Computed values

1. Mg2CdZnO4 (Cm): MACE-MPA-0+D3(BJ) (machine-learned potential) bulk modulus 110 GPa
2. trigonal Cd1 F6 In1 Mo1 (P312): DFT (PBEsol) bulk modulus 30 GPa
3. monoclinic Ga1 In1 Se3 (Cc): DFT (PBEsol) bulk modulus 27 GPa
4. trigonal Al1 Ga3 N3 P1 (P3m1): DFT (PBEsol) bulk modulus 142 GPa